{"formula": "NbTaS2Te2", "sg": "P3m1, trigonal", "xc": "rev-vdW-DF2", "formation energy [eV atom⁻¹]": -0.74}
{"formula": "elemental sulfur", "sg": "Pm-3m, cubic", "case": "P = 1.5 GPa", "xc": "WC", "density of states within about 0.2 eV of the Fermi energy [states/eV per atom]": 0.444}
{"formula": "AgNiCo3Nb", "sg": "R3m, rhombohedral", "xc": "r²SCAN", "net magnetization [μB/atom]": 0.70}
{"formula": "Ta5WMo6", "sg": "Immm", "xc": "r²SCAN", "cell parameter a [angstrom]": 4.531, "cell length b [angstrom]": 6.410, "c-axis length [angstrom]": 13.61, "mass per unit volume [g/cc]": 13.98, "mean nearest-neighbour (NN) spacing [angstrom]": 2.764}
{"formula": "Lu6AsS4", "sg": "Cmcm, orthorhombic", "xc": "BEEF-vdW", "remark": "doubtful: it includes the strain energy of another functional's geometry", "formation energy [eV atom⁻¹]": -1.53}
{"formula": "IrTa2Ge2", "sg": "C2/m", "xc": "GGA-PBEsol", "formation energy [eV atom⁻¹]": -0.28}
{"formula": "Al3NO7", "sg": "R3m, rhombohedral", "xc": "r²SCAN", "mass per unit volume [g/cc]": 3.051, "mean nearest-neighbour (NN) spacing [angstrom]": 1.594, "cell parameter a [angstrom]": 7.557, "c-axis length [angstrom]": 6.832, "mean N-site bond distance (CN = 4) [angstrom]": 1.551}
{"formula": "Na2CsP", "sg": "R3m, rhombohedral", "xc": "GGA-PBEsol", "remark": "doubtful: the gap is so narrow that the bands may be crossed or inverted", "theoretical lowest direct bandgap [eV]": 0.135}